According to r²SCAN, the 12 O atoms (those within 4 Å of the defect) at an O vacancy (charge +2; the missing O was bonded to 1 In, 1 Ga and 1 Zn; nearest metals Ga at 2.2 Å, In at 2.3 Å, Zn at 2.3 Å, Zn at 2.7 Å and Zn at 3.2 Å) in melt-quenched amorphous InGaZnO4 (quench rate 3 K/ps) (remark: not checked against measurements; a learned potential made the glass; without the cell's charged background, about 0.2 eV higher per unit of positive charge) has a mean O 1s ΔBE (initial state, same atoms, defective minus defect-free) of 0.15 eV.